compound & space group & system & theory & remark & substitutional energy [eV] \\
\hline
La8GeSe7 & I4/mmm & S substituting for Se (site 2 of 2), 1 in 14 & HSE06 & - & -0.23 \\
Cu$_{2}$GaAlTe$_{4}$ & I$\bar{4}$ & Ge replacing Al (GeAl), 1 in 4 & rev-vdW-DF2 & doubtful: it includes the strain energy of another functional's geometry & 1.45 \\
wurtzite-stannite MgCu$_{2}$SiSe$_{4}$ & - & Be replacing Cu (BeCu), 1 in 8 & r2SCAN+SOC & doubtful: it includes the strain energy of another functional's geometry & 0.85 \\
Ca$_{2}$SnGeTe$_{4}$ & P2/m & Pb replacing Sn (PbSn), 1 in 4 & WC & doubtful: it includes the strain energy of another functional's geometry & -0.18 \\
Pb2CdSeTe2 & P-3m1 & Sb substituting for Te, 1 in 8 & HSE06 & doubtful: it includes the strain energy of another functional's geometry & 1.66 \\
indium monotelluride & C2/m & Sn replacing In (SnIn) (site 2 of 3), 1 in 18 & OFR2 & doubtful: it includes the strain energy of another functional's geometry & 0.94 \\
CrPt$_{9}$Ga$_{2}$ & P4/mmm & Ge replacing Ga (GeGa), 1 in 8 & r2SCAN+rVV10 & doubtful: it includes the strain energy of another functional's geometry & 0.81 \\
Pd$_{9}$CuSn$_{2}$ & P4/mmm & In replacing Pd (InPd) (site 1 of 4), 1 in 18 & r2SCAN & - & -1.84 \\
Mg$_{2}$Cd$_{2}$S$_{3}$Te & P3m1 & Se replacing Te (SeTe), 1 in 4 & r2SCAN+rVV10 & - & -0.81 \\
SrSnGe & P3m1 & In substituting for Sn, 1 in 9 & AM05 & doubtful & -0.09 \\
La$_{2}$H$_{2}$Cl$_{3}$I & P3m1 & Br replacing Cl (BrCl) (site 2 of 3), 1 in 12 & r2SCAN+D3(BJ) & - & 0.36 \\
CrIr$_{3}$ & Pm$\bar{3}$m & Nb replacing Ir (NbIr), 1 in 24 & MACE-MPA-0 (machine-learned potential) & - & 0.11 \\
SnSi4C5 & Cm & B substituting for C (site 2 of 5), 1 in 15 & LDA & doubtful: it includes the strain energy of another functional's geometry & 1.51 \\
CaZn$_{2}$Si$_{2}$ & I4/mmm & Al replacing Si (AlSi), 1 in 10 & PBEsol & - & 0.10 \\
CsYbS$_{2}$ & P6$_{3}$/mmc & Cl replacing S (ClS), 1 in 16 & HSE06 & - & -2.42 \\
Co$_{5}$Pt$_{7}$ & Cm & Fe replacing Co (FeCo) (site 4 of 5), 1 in 15 & PBEsol & - & -0.21 \\